Simulation summary

crystal; space group; functional; enthalpy of mixing ΔH_mix with respect to pure P43212 germanium and P43212 silicon [meV/atom]
monoclinic GeSi5; P21; Tersoff (force field); 15.74